Computed values

an independent-particle absorption spectrum (r²SCAN, shifted to HSE06's gap) run on Li2SrGeTe4 (space group I-42m), gap: HSE06, wavelength: 589, thickness: 500 finished: calculated absorption onset offset E_onset − Eg = 1.25 eV, optical constant n at 589 nm = 2.98, optical birefringence at 589 nm = 0.128